DFT results

Task: estimate the HSE06+D3(BJ) result for AsSb$_{7}$ (Fmm2, no. 42) (remark: doubtful: it includes the strain energy of another functional's geometry).
Answer: alloy formation energy referenced to the Imma phases of antimony and arsenic 12.08 meV atom⁻¹